First-principles data

Task: estimate the DFT (r2SCAN) result for zircon-type terbium orthoarsenate.
Answer: electron occupation of the 2p subshell per oxygen atom 4.9 and O 2p-band center vs. VBM (occupied states) -1.95 eV

Task: estimate the DFT (r2SCAN) result for monoclinic Ir2MgNa3O6 [C2/m].
Answer: E_above_hull 0.0 meV per atom, cohesive energy (E_coh) 4.61 eV per atom, crystal density 7.39 g/cm3 and formation energy per atom including spin-orbit coupling -1.604 eV per atom

Q: What does r2SCAN+rVV10 give for MgScGaCl6 [P-31c]?
A: The conduction-band effective mass parallel to the ab plane is 3.5 m_0 and the m_e*[001] is 2.6 m_0.

Task: estimate the DFT (r2SCAN) result for BaPdMoO6 [P312].
Answer: hole effective mass in the ab plane 1.3 m_0 and hole effective mass along the c axis 3.2 m_0

Task: estimate the r2SCAN+rVV10 result for K3ScSb2Se6 [C2/m].
Answer: Sb quadrupolar coupling constant C_Q (absolute value) 11.0 MHz and highest NQR transition frequency for Sb 3.31 MHz

Task: estimate the DFT (r2SCAN) result for Sr2PtSn6 [P-3m1].
Answer: Fermi-level DOS projected onto Sr 4d orbitals (per eV per Sr atom) 0.26, Fermi-level DOS projected onto Pt 5d orbitals (per eV per Pt atom) 0.20, Fermi-level DOS projected onto Sn 5s orbitals (per eV per Sn atom) 0.078 and Fermi-level DOS projected onto Sn 5p orbitals (per eV per Sn atom) 0.37

Q: What does DFT (r2SCAN) give for rhombohedral GaPt2Sc4 [R-3m]?
A: The R(450 nm) is 36 %, the R(550 nm) is 43 %, the R(633 nm) is 49 % and the R(650 nm) is 51 %.

Q: What does DFT (r2SCAN) give for orthorhombic Ni5Ca2Sb3 [Cmc2_1]?
A: The cell volume per atom is 18 Å³ per atom.

Q: What does r2SCAN+rVV10 give for monoclinic Cs4OCl2 [C2/m]?
A: The electron occupation of the 5p subshell per cesium atom is 5.9, the Cs 5p-band center vs. VBM (occupied states) is -8.90 eV, the electron occupation of the 2p subshell per oxygen atom is 5.5, the O 2p-band center vs. VBM (occupied states) is -0.27 eV, the electron occupation of the 3p subshell per chlorine atom is 5.8 and the Cl 3p-band center vs. VBM (occupied states) is -3.53 eV.

Q: What does DFT (r2SCAN) give for L21 InAg2Y?
A: The average volume of yttrium atoms by Bader partitioning is 15.6 Å^3, the average volume of silver atoms by Bader partitioning is 22.8 Å^3 and the average volume of indium atoms by Bader partitioning is 22.8 Å^3.

Task: estimate the DFT (r2SCAN) result for tetragonal SnIn4Pd3Ba2 [P-4m2].
Answer: electron occupation of the 5p subshell per indium atom 2.2, centroid of the occupied In 5p PDOS (E_F = 0) -2.51 eV, electron occupation of the 5s subshell per tin atom 1.3, centroid of the occupied Sn 5s PDOS (E_F = 0) -7.55 eV, electron occupation of the 5p subshell per tin atom 2.9 and centroid of the occupied Sn 5p PDOS (E_F = 0) -3.01 eV

Task: estimate the DFT (r2SCAN) result for tetragonal RuSbO4 [I4_1md].
Answer: bulk modulus 229 GPa